First-principles data

crystal & symmetry & method & C$_{33}$ [GPa] & C$_{44}$ [GPa] & ν$_{VRH}$ & polycrystalline P-wave velocity [km s⁻¹] & transverse sound velocity v$_{t}$ of the polycrystalline aggregate [km s⁻¹] & Debye temperature Θ$_{D}$ from the average sound velocity [K] \\
\hline
Mg$_{3}$YSc$_{3}$ & P6$_{3}$/m, no. 176 & PBEsol & 94.79 & 16.11 & 0.355 & 4.776 & 2.262 & 261.7 \\
Zr$_{6}$Ti$_{12}$O & R-3m, no. 166 & PBEsol & 189.3 & 32.74 & 0.362 & 5.352 & 2.490 & 319.5 \\